| Compound | Symmetry | System | Theory | Remark | CQ(⁶³Cu) [MHz] |
|---|---|---|---|---|---|
| α-Al2O3 | - | Ca substituting for Al adjacent to interstitial Cu (Ca_Al–Cu_i), charge +2, spin 1, about C1 symmetry, nucleus: Cu with 6 O at 1.87 to 1.92 Å and 1 Al at 2.27 Å, part of the defect and with the most spin | PBEsol on HSE06 geometries | not checked against measurements | 11.3 |
| monoclinic HfO2 | - | Si substituting for Hf adjacent to interstitial Cu (Si_Hf–Cu_i), charge +2, spin 1/2, about C1 symmetry, nucleus: Cu with 5 O at 1.91 to 2.24 Å, 1 Si at 2.52 Å and 1 Hf at 2.74 Å, part of the defect and with the most spin | DD-PBE0 on HSE06 geometries | not checked against measurements | 61.6 |
| α-quartz SiO2 | P3221 | Ga on Si's site next to interstitial Cu, charge -1, spin 1/2, about C1 symmetry, nucleus: Cu with 2 O at 1.96 to 2.29 Å and 1 Si at 2.34 Å, part of the defect and with the most spin | r²SCAN on HSE06 geometries | not checked against measurements; this charge is never the stable one | 37.9 |